Simulation summary

At the DFT (r2SCAN) level, CoLaGe$_3$ in I4mm, no. 107 (DFT-r2SCAN optimised crystal structure) shows a resistivity–mean free path product for transport along a, constant-λ approximation of 23.0 ×10⁻¹⁶ Ω m², a ρ₀λ product along c (constant mean free path approximation) of 17.6 ×10⁻¹⁶ Ω m² and a resistivity times electron mean free path (same λ for all states, from the directional mean of the conductivity) of 20.9 ×10⁻¹⁶ Ω m².
According to LAK, MoZrGe in Pnma, no. 62 (crystal structure from r2SCAN, cell edges b, a, c in order of increasing length) has a resistivity–mean free path product for transport along a, constant-λ approximation of 19.3 ×10⁻¹⁶ Ω m², a b-axis ρ₀λ figure of merit in the constant-mean-free-path approximation of 32.4 ×10⁻¹⁶ Ω m², a ρ₀λ product along c (constant mean free path approximation) of 22.3 ×10⁻¹⁶ Ω m² and a resistivity times electron mean free path (same λ for all states, from the directional mean of the conductivity) of 23.5 ×10⁻¹⁶ Ω m².